We ran MACE-MPA-0 (machine-learned potential) on Nb3Co4Al [P4/mmm] and found that its bulk modulus B is 206 GPa.

When YPdAu4 [F-43m] is calculated with DFT-PBEsol, the bulk modulus B is 148 GPa.

When SnSTe [F-43m] is calculated with DFT-r2SCAN, the bulk modulus B is 35 GPa.

When Ir3FeTa4 [I4/mmm, No. 139] is calculated with DFT-r2SCAN, the bulk modulus B is 280 GPa.

We ran DFT-r2SCAN on Ag2PdMg4 [R-3m, No. 166] and found that its bulk modulus B is 64 GPa.

We ran PET-OMat-S (machine-learned potential) on Bi2CdO6 [P-31m, No. 162] and found that its bulk modulus B is 89 GPa.

When C17H10N5O8Te4 [P-1, No. 2] is calculated with r2SCAN+D3(BJ), the bulk modulus B is 14 GPa.

When Nb5TaTi2 [P4_2/mmc, No. 131] is calculated with PET-MAD-S 1.6 (machine-learned potential), the bulk modulus B is 119 GPa.